With RPBE//rev-vdW-DF2, we obtain for the overall reaction TaCl5(g) + (13/2) SiHCl3(g) = TaSi2(s) + (9/2) SiCl4(g) + (13/2) HCl(g) (remark: this method missed its lab check, putting depositions too far uphill) a ΔEel for the reaction of 3.93 eV, a reaction free energy at 200 °C with each gas at 1 bar of 2.13 eV, a reaction free energy at 300 °C with each gas at 1 bar of 1.78 eV and a reaction free energy at 400 °C with each gas at 1 bar of 1.43 eV. Calculations on a neutral Ag atom interacting with a neutral Hg atom in vacuum (lowest electronic state found, spin-unrestricted) with scalar-relativistic ωB97M-V (remark: unlike r2SCAN's) yield a difference between the numbers of majority- and minority-spin electrons at 0.5 Å of 3. Calculations on electron-impact cracking of InFCl2 gas to InFCl⁺ + Cl + 2e⁻ with PBE0-D3(BJ)//ωB97X-D3(BJ) (remark: not checked against measurements) yield an Eth (thermochemical, 0 K) of 12.10 eV. Calculations on a wurtzite AlN (0001) slab model (space group P63mc, 6 cation layers, no substrate) (2×2 cell, with 4 × (OH⁻ added on the positive face and H⁺ added on the negative face) per 33 Å² cell) with LDA on r2SCAN+rVV10 geometries (remark: not checked against measurements; unsure, as the film's gap is nearly or fully closed in r2SCAN+rVV10; sensitive to the arrangement of H) yield a ΔE_vac (P+ surface minus P− surface) of 2.08 eV. With RPBE//r2SCAN+rVV10, we obtain for the etch reaction Mo(s) + 5 CO(g) → Mo(CO)5(g) of solid Mo in Im-3m (remark: only r2SCAN+rVV10 has a lab check's verdict) a net reaction energy per atom removed of -3.05 eV. Calculations on an O atom (bonded to 1 Ga and 3 Zn at 1.86 to 2.14 Å) in amorphous In-Ga-Zn oxide (In:Ga:Zn = 1:1:4) (defect-free, quenched sample 3) with HSE06 on r2SCAN geometries (remark: such values missed their lab check; a learned potential made the glass) yield a ¹⁷O QCC (C_Q) of -2.54 MHz. With r2SCAN+rVV10//rev-vdW-DF2, we obtain for the dissociation step *Al(CH3)2Br → *Al(CH3)Br + *CH3 on the (111) facet of Al3Sc terminated by both Al and Sc (remark: this method puts whole depositions too far uphill) a ΔE_rxn (species adsorbed separately) of -0.22 eV. Calculations on an In atom (bonded to 6 O at 2.11 to 2.57 Å) in InGaZnO4 (amorphous, quench rate = 3 K/ps) (defect-free, quenched sample 8) with r²SCAN (remark: such values missed their lab check, which had only other elements; a learned potential made the glass) yield a C_Q (e²qQ/h) of ¹¹⁵In of 202 MHz and an electric-field-gradient (EFG) asymmetry η of 0.44. With HSE, we obtain for a calcium atom occupying a tin lattice site in rutile tin(IV) oxide a minimum Ca–O interatomic distance in charge state -2 of 2.20 Å and a Δr(Ca) from the lattice site, q = -2 of 0.00 Å. Calculations on the reaction SiCl2(g) → SiCl2* (addition to dangling bonds; the Si atom bridges the two sites) at the two atoms of the upper terrace's last dimer (bare Si and bare Si) on clean Si(001)-(2×1) with rebonded SB steps (4.73 nm² cell) with HSE06-D3(BJ)//r2SCAN+rVV10 (remark: not checked against measurements; the steps were kept buckled, though a level form with spins is lower in some methods) yield a reaction energy from separated reactants to product of -2.73 eV. Calculations on a lead atom occupying a silicon lattice site in 3C-carborundum with DD-RSH-CAM yield an only stable charge state of 0.00 e. With ωB97M-V//ωB97X-D3(BJ), we obtain for the gas-phase dissociation AlH2(NEtMe)⁻ → AlH2⁻ + NEtMe (remark: not checked against measurements; the ion is at best metastable) an E_diss at 0 K of 2.82 eV. With transition-state theory on PBEsol with r2SCAN+rVV10's prefactor, we obtain for a single Cu adatom at a B step (with a triangular microfacet), with Si in every second site of its edge, of Cu(111) (remark: the same calculation in r2SCAN+rVV10 missed its lab check on barriers; the added element's arrangement is assumed) a k_hop,down per path (T = 25 °C) of 3.1e+06 s⁻¹, a k_hop,down per path (T = 100 °C) of 4.6e+07 s⁻¹, a k_hop,down per path (T = 250 °C) of 1e+09 s⁻¹ and a k_hop,down per path (T = 400 °C) of 5.6e+09 s⁻¹. With r²SCAN, we obtain for an interstitial O2 molecule in 1:3:6 amorphous In-Ga-Zn oxide (ratio In:Ga:Zn) (at a site beside a void where it rests at charge 0 as a triplet O2 molecule, with O bonded to no metal, and O bonded to no metal, Fermi level at the conduction band minimum, against O2 gas) (remark: a learned potential made the glass; not checked against measurements, and a related check on crystals missed; without dispersion; one site in one model) a ΔEf (charge 0) of -0.14 eV, a ΔEf (charge -1) of -0.49 eV and a ΔEf (charge -2) of -0.91 eV. With RPBE//rev-vdW-DF2, we obtain for the reaction MoO(NH)Cl2* → MoOCl2* + NH* on Mo/N-terminated β-Mo2N(001) a reaction barrier measured from the adsorbed reactant of 1.48 eV. With DD-RSH-CAM, we obtain for Zn on Al's site in YAG (Y3Al5O12) in Ia-3d (on the 24d site with 4 O neighbours at a mean 1.77 Å) a minimum Zn–O interatomic distance in charge state -1 of 1.93 Å and a Δr(Zn) from the lattice site, q = -1 of 0.00 Å. Calculations on the band of the skeletal bend at C bonded to Mo and O (mixed with the skeletal bend at Mo bonded to five C and O; the highest in wavenumber of 4 such; 2 modes per cell) at the reacting site after the step Mo(CO)6 → Mo(CO)5* + CO on SiO2(101) (α-cristobalite, 4.9 single silanols/nm²) (1.6 nm² cell) with r2SCAN+rVV10 (remark: not checked against measurements; the product may have lower forms) yield a per-cell infrared absorption intensity for light polarized normal to the surface of 11 km/mol. Calculations on substitutional Ga at the Si site 4.2 Å below the Si-terminated (011) surface of MnP-type RhSi (axes b < a < c) with r2SCAN+rVV10 on rescaled rev-vdW-DF2 geometries (remark: the same calculation in rev-vdW-DF2 missed its lab check on pure metals) yield a Ga-on-Si defect formation energy E_f (chemical potentials: gas-phase GaH3 − 3/2 H2 for Ga, elemental solid for Si) of -0.85 eV. With PBE0-D3(BJ)/SMD//B3LYP-D4, we obtain for the aqueous cleavage of the B-O bond of B(OH)2-OSi(OH)3 (a cluster model of borosilicate glass) by HF (3 further explicit waters, etchant at 1 mol/L, associative path) (remark: this method missed its lab check) a G_rel of the reactant complex (RC) at 25 °C, with the infinitely separated reactants set to zero of 11.0 kJ mol⁻¹, a Gibbs free energy of the first transition state (B-F bond formation and H transfer) relative to the separated reactants at 25 °C of 47.3 kJ mol⁻¹, a free-energy difference at 25 °C (first intermediate, an adduct, minus separated reactants) of 16.9 kJ mol⁻¹, a relative free energy at 25 °C of the adduct formed as the second intermediate, with the sum of the isolated reactants set to zero of 29.2 kJ mol⁻¹, a G_rel of the 3rd TS (B-O bond-breaking step, T = 25 °C, zero at isolated reactants) of 42.5 kJ mol⁻¹ and a free energy of the product complex with respect to the isolated reactants at 25 °C of 10.1 kJ mol⁻¹. Calculations on the Cl_O defect in a-In-Ga-Zn-O with a cation ratio of In:Ga:Zn = 1:1:2 (at an O site originally bonded to Zn at 1.94 Å, Zn at 2.00 Å, In at 2.12 Å, Ga at 2.14 Å, Fermi level at the conduction band minimum, against ½Cl2 and ½O2) with DD-PBE0 (remark: a learned potential made the glass; not checked against measurements; one site in one model) yield a ΔEf (charge +1) of 2.45 eV. With PBEsol ΔSCF on r2SCAN+rVV10 geometries, we obtain for a C atom (in C6H18N3Si; bonded to 3 H and N; C-N 1.45 Å) of reacted SiH(NMe2)3 (split into C6H18N3Si (on Rh) and H (on Rh)) on clean (111) surface of rhodium (coverage 1.01 per nm²) (remark: not checked against measurements; other products may be lower; the hole is probably overscreened in this small cell) a ΔEB(C 1s) relative to gas-phase 3DMAS (C bound to 3 H and N), with Φ of the adsorbate-free surface added to the adsorbate's EB of -0.47 eV. Calculations on H bound to the Si vacancy in titanium disilicide (TiSi2) in Fddd, no. 70 (H next to 1 Si and 2 Ti) with r2SCAN+rVV10 on rescaled r2SCAN geometries (remark: not checked against measurements) yield an interstitial H–vacancy binding energy without zero-point correction (positive = attractive) of 0.78 eV and an Eb(H–vacancy) for interstitial H (positive = bound, incl. r²SCAN ZPE) of 0.81 eV. Calculations on layered hexagonal phase of Al0.75Sc0.25N with a gallium cation fraction of 16.7%, constrained to stay flat (clamped to the wurtzite phase's (0001) plane at -2% biaxial strain, one quasi-random Al28Sc12Ga8N48 cell) with r2SCAN+rVV10 (remark: the same calculation in HSE06 missed its lab check) yield a computed energy gap (counting any defect levels) of 2.38 eV. With r2SCAN+rVV10//rev-vdW-DF2, we obtain for the reaction Ru(cod)(CO)2* → Ru(cod)(CO)* + CO* on Ru(0001) (cod: 1,5-cyclooctadiene) (remark: this method puts whole depositions too far uphill) a ΔE_rxn (species adsorbed separately) of -0.02 eV. Calculations on GaMo2C MAX phase (r2SCAN structure) with r2SCAN + SOC yield a vF (Fermi-surface average) of 5.12 ×10⁵ m/s. With transition-state theory with Eckart tunneling on PBE0-D3(BJ)//ωB97X-D3(BJ), we obtain for the gas-phase oxidative addition Ru(tmm)(CO)2 + SiH2Cl2 → Ru(SiH2Cl)(tmm)Cl(CO)2 (tmm: trimethylenemethane) (remark: the same calculation in ωB97M-V missed its lab check on rates; overstated, as the saddle lies below the reactants; may be far slower at low pressure; the pair may be trapped as a complex) a log10(k∞/cm³ molecule⁻¹ s⁻¹) at 100 °C of -13.5, a log10(k∞/cm³ molecule⁻¹ s⁻¹) at 200 °C of -14.0, a log10(k∞/cm³ molecule⁻¹ s⁻¹) at 300 °C of -14.3 and a log10(k∞/cm³ molecule⁻¹ s⁻¹) at 400 °C of -14.5. With PBE0-D3(BJ)//ωB97X-D3(BJ), we obtain for the gas-phase dissociative ionization e⁻ + SnMe(NH2)3 → Sn(NH2)3 + CH3⁺ + 2 e⁻ (remark: not checked against measurements) an Eth (thermochemical, 0 K) of 12.65 eV. Calculations on an N atom (bonded to 2 H, and to Ti of the surface) of intact adsorbed NH2 on (111) surface of TiN with a full oxygen overlayer where the next nitrogen layer would lie and hydrogen on every third oxygen atom (coverage 1.08 per nm²) with RPBE ΔSCF on r2SCAN+rVV10 geometries (remark: its lab check passed, but had no case like this; an idealized termination; at best metastable, as a reacted form is lower; a bond of the surface opens; the hole is probably overscreened in this small cell) yield a N 1s binding energy (referenced to the Fermi level, calibrated to one measured line) of 398.74 eV and a ΔBE(N 1s) vs. the substrate peak of 1.53 eV. Calculations on the gas-phase dissociative ionization e⁻ + Ga(CH2SiMe3)Cl2 → GaCl2 + CH2SiMe3⁺ (rearranged) + 2 e⁻ with ωB97M-V//ωB97X-D3(BJ) (remark: not checked against measurements) yield an Eth (thermochemical, 0 K) of 9.64 eV. Calculations on electron-impact cracking of CH3Cl gas to CH3⁺ + Cl + 2e⁻ with ωB97M-V//ωB97X-D3(BJ) yield an Eth (thermochemical, 0 K) of 13.32 eV. Calculations on gaseous SiH2(iPr) (name: dihydrido(isopropyl)silicon) with r2SCAN-D4//ωB97X-D3(BJ) (remark: this method's mean absolute error is over its lab check's limit) yield an EA (adiabatic) of 1.13 eV. Calculations on the dissociative (e,2e) reaction of gas-phase TaCl4(NC4H8) leading to neutral TaCl3(NC4H8) and the Cl⁺ ion (ligand: pyrrolidino) with B2GP-PLYP-D3(BJ)//ωB97X-D3(BJ) (remark: not checked against measurements) yield an Eth (thermochemical, 0 K) of 16.92 eV.